Calculated properties

## CdI2-type SiS2, uniaxial [11-20] strain of +0.75%
rev-vdW-DF2 results
energy relative to the unstrained cell: 0.588 meV/atom
uniaxial stress, positive in tension: 1.362 GPa

## Li4 Sb2 Sr1 (R-3m), under +4.5% shear between [1-100] and [0001]
PBEsol results
remark: without LO-TO splitting
highest zone-center phonon frequency: 398 cm-1

## Al3 As1 Sb2 (P3m1), P = 1 GPa
PBEsol results
volume: 26.7 Å³/atom

## SrIrGe2 (R-3m)
PBEsol results
volume: 20.6 Å³/atom

## Al1 In1 Zn1 (P4/nmm)
rev-vdW-DF2 results
remark: doubtful
density of states within about 0.4 eV of the Fermi level: 0.335 states/eV per atom

## Al3 Ni1 Pt1 Rh1 (P3m1)
BEEF-vdW results
volume: 13.6 Å³/atom

## Fe4 Hf1 Si3 (P4/mmm)
PBEsol results
bulk modulus: 243 GPa

## Al1 Ni1 Zn1 Zr1 (P-3m1)
HSE06 results
lowest optical phonon at the zone centre (negative if imaginary): 116.2 cm⁻¹

## C3 Mo2 Ti1 V3 (P3m1)
r²SCAN results
formation energy: -0.49 eV/atom

## Cu1 O6 V2 (P-1), uniaxial [001] strain of +1%
PBEsol results
remark: without LO-TO splitting
highest zone-center phonon frequency: 946 cm-1

## Al1 Cu4 Zn1 (C2/m)
PBEsol results
bulk modulus: 146 GPa

## Cu1 Ti2 Zr1 (P4/mmm)
PBEsol results
phonon-limited resistivity at 300 K: 58.8 μΩ cm

## MgLa2SnO6 (R-3)
r²SCAN results
volume: 12.9 Å³/atom

## P1 S3 Sn1 (R-3), uniaxial [11-20] strain of -1%
r²SCAN+rVV10 results
calculated smallest direct gap: 1.942 eV

## Ga1 In2 Lu1 O6 (P-6m2)
r²SCAN results
formation energy: -2.30 eV/atom

## Au1 In4 Sb5 (R3m)
HISS results
calculated band gap: 0.00 eV

## ordered Bi2Te1.5S1.5 (Pmn2_1)
LDA results
remark: doubtful
mean electron effective mass: 0.26 m_e

## Ca2 S3 Y1 (P-3m1), uniaxial [0001] strain of -3%
PET-OMat-S (machine-learned potential) results
remark: without LO-TO splitting
highest zone-center phonon frequency: 298 cm-1

## Rh3PtAl4 (Pmmm)
PET-OMat-S (machine-learned potential) results
formation energy: -1.04 eV/atom

## Ba2 Ge1 Li3 (R-3m), at the lattice parameters of Ba2Mg3Ge
r²SCAN results
density of states within about 0.2 eV of the Fermi level: 1.071 states/eV per atom

## Ag3 Ba1 Y2 (P4/mmm)
PBEsol results
phonon-limited resistivity at 300 K: 28.1 μΩ cm

## At1 Ba2 K1 O6 (R-3)
r²SCAN results
calculated band gap: 2.02 eV

## Au4 Pd1 Sr1 (Amm2)
HSE06 results
volume: 20.9 Å³/atom

## Be1 Hg3 S4 (P-43m)
PBEsol results
remark: doubtful
static dielectric constant: 19.1